Simulation summary

hydroxylated α-cristobalite SiO₂(101) (single silanols, 4.9 OH/nm²), band of the Si-O stretch of OH bonded to Si (mixed with the motion of the slab's own bonds; one mode per cell) at the reacting site after the step O-Hf(C5H5)(NMe2)2* → O-HfH(C5H5)(NMe2)* + MeN=CH2 (earlier: HfCp(NMe2)3 binds at O-H and loses NMe2 as HNMe2), 1.6 nm² per periodic cell by r2SCAN+rVV10 (remark: such values missed their lab check in r2SCAN+rVV10; the product may have lower forms) → harmonic wavenumber 914 cm-1, harmonic wavenumber with D in place of H 920 cm-1
ZrO₂(1̄11) (monoclinic, hydroxylated, 4.5 bridging OH/nm²), band of the rock of CH3 bonded to Si (mixed with the antisymmetric Si-C stretch of CH3 bonded to Si; the 2nd highest in wavenumber of 3 such; 2 modes per cell) at the reacting site after the step O-H* + SiMe3(NMe2) → O-SiMe3* + HNMe2, 1.3 nm² per periodic cell by PBEsol (remark: such values missed their lab check in r2SCAN+rVV10; the product may have lower forms) → harmonic wavenumber (intensity-weighted mean) 732 cm-1
otherwise H-passivated (110) surface of Si, band of the bend of SiH bonded to three Si (the lower in wavenumber of 2 such; one mode per cell) at the reacting site after the step Si2H5* → SiH* + SiH4(g) (at two bonded surface atoms (Si-Si2H5 and Si-H)), 1.3 nm² per periodic cell by PBEsol (remark: the product may have lower forms) → harmonic wavenumber 566 cm-1
4H-SiC (space group P63mc), Cl on C's site next to interstitial H, 4H polytype, charge +2, Cs symmetry, local vibrational mode: the 2nd highest of 3, a bend or wag of H across its bond to Si by HSE06 at r2SCAN's lattice (remark: the structure may be metastable in r2SCAN) → harmonic wavenumber 1415 cm-1
bixbyite In₂O₃(111) hydroxylated to 3.4 bridging OH groups per nm², band of the bend of OH bonded to three In (the lower in wavenumber of 2 such; 3 modes per cell) at the reacting site after the step O-H* + HfCl4 → O-HfCl3* + HCl, 1.8 nm² per periodic cell by rev-vdW-DF2 (remark: such values missed their lab check in r2SCAN+rVV10; noisy force constants; the product may have lower forms) → harmonic wavenumber (intensity-weighted mean) 732 cm-1
β-Si₃N₄(0001) with NH₂ and NH coverages of 6.0 and 6.0 nm⁻², loss peak (mostly the scissor of NH2 bonded to Si) in the infrared difference spectrum (after less before, reacting groups only, field normal to the surface, 20 cm-1 line width) of the step N-H* + MoCl5 → N-MoCl4* + HCl, 1.5 nm² per periodic cell by r2SCAN+rVV10 (remark: such values missed their lab check in r2SCAN+rVV10; the product may have lower forms) → harmonic wavenumber 1537 cm-1
bromellite (beryllia), hydrogen-boron pair (Hᵢ–B_Be), charge -2, C1 symmetry, local vibrational mode: the highest of 3, mainly a stretch of B-H by RPBE at r2SCAN's lattice → harmonic wavenumber 2939 cm-1
HZO (space group #7), hydrogen-yttrium pair (Hᵢ–Y_Zr), polar orthorhombic phase, Hf and Zr in alternate (001) planes, charge 0, C1 symmetry, local vibrational mode: the 3rd highest of 3, a bend or wag of H across its bond to O by r2SCAN (remark: may lie within the host's longitudinal optical band) → harmonic wavenumber 830 cm-1, harmonic wavenumber (¹⁸O in place of ¹⁶O at an O 0.97 Å from the defect's H) 828 cm-1
magnesia (space group #225), sodium-nitrogen pair (Na_Mg–N_O), charge +3, C1 symmetry, local vibrational mode: the 2nd highest of 3, an asymmetric O-N-O stretch by HSE06 at r2SCAN's lattice (remark: its lab check passed, but had no case like this) → harmonic wavenumber 974 cm-1
NH₂/H-terminated AlN(101̄0) (one NH₂ on each surface Al, one H on each surface N), band of the antisymmetric Hf-N stretch of N bonded to two C and Hf (mixed with the rock of CH3 bonded to N; one mode per cell) at the reacting site after the step N-H* + Hf(NMe2)4 → N-Hf(NMe2)3* + HNMe2, 0.9 nm² per periodic cell by PBEsol (remark: the product may have lower forms; less sure, as it couples to atoms that were held) → harmonic wavenumber 503 cm-1
zinc blende SiGe, interstitial hydrogen, an ordered alloy, charge +1, C3v symmetry, local vibrational mode: the highest of 3, an asymmetric Si-H-Ge stretch by PBEsol at r2SCAN's lattice (remark: rough, as the stretch pulls hard on its neighbours) → harmonic wavenumber (64-site cell, one k-point) 1947 cm-1
gaseous Hf(OH)⁺, singlet, cation of: hydroxohafnium by ωB97X-D3(BJ) → harmonic wavenumber (mode 1 of 4 in ascending order) 443 cm-1, harmonic wavenumber (mode 2 of 4 in ascending order) 455 cm-1, harmonic wavenumber (mode 3 of 4 in ascending order) 843 cm-1, harmonic wavenumber (mode 4 of 4 in ascending order) 3871 cm-1
hydroxyl-terminated monoclinic HfO₂(1̄11) with 2.3 terminal and 2.3 bridged OH per nm², band of the bend of OH bonded to two Hf (mixed with the antisymmetric Hf-O stretch of O bonded to three Hf; the 3rd highest in wavenumber of 5 such; one mode per cell) at the reacting site after the step O-HfCl3* + H2O → O-HfCl2(OH)* + HCl (earlier: HfCl4 binds at O-H and loses Cl as HCl), 1.3 nm² per periodic cell by r2SCAN+rVV10 (remark: such values missed their lab check in r2SCAN+rVV10; the product may have lower forms) → harmonic wavenumber 674 cm-1, harmonic wavenumber with D in place of H 525 cm-1
hydroxylated α-Al2O3(0001), with 5.1 terminal OH and 5.1 bridging OH per nm², band of the O-H stretch of OH bonded to three Al (7 modes per cell), 1.4 nm² cell by PBEsol (remark: such values missed their lab check in r2SCAN+rVV10) → harmonic wavenumber (intensity-weighted mean) 3502 cm-1
gaseous PbF3, name: lead trifluoride by ωB97X-D3(BJ) → harmonic wavenumber (mode 1 of 6 in ascending order) 110 cm-1, harmonic wavenumber (mode 2 of 6 in ascending order) 117 cm-1, harmonic wavenumber (mode 3 of 6 in ascending order) 127 cm-1, harmonic wavenumber (mode 4 of 6 in ascending order) 531 cm-1, harmonic wavenumber (mode 5 of 6 in ascending order) 535 cm-1, harmonic wavenumber (mode 6 of 6 in ascending order) 536 cm-1
otherwise H-covered Ge(001)-2×1, band of the Ge-H stretch of GeH bonded to two Ge (one mode per cell) at the reacting site after the step GeH3* → GeH* + H2(g) (at the two atoms of one dimer (Ge-GeH3 and Ge-H)), 2.6 nm² cell by rev-vdW-DF2 (remark: the product may have lower forms) → harmonic wavenumber 1710 cm-1
gaseous BH2Br⁺, doublet, cation of: bromoborane by ωB97X-D3(BJ) → harmonic wavenumber (mode 1 of 6 in ascending order) 398 cm-1, harmonic wavenumber (mode 2 of 6 in ascending order) 571 cm-1, harmonic wavenumber (mode 3 of 6 in ascending order) 848 cm-1, harmonic wavenumber (mode 4 of 6 in ascending order) 969 cm-1, harmonic wavenumber (mode 5 of 6 in ascending order) 2537 cm-1, harmonic wavenumber (mode 6 of 6 in ascending order) 2667 cm-1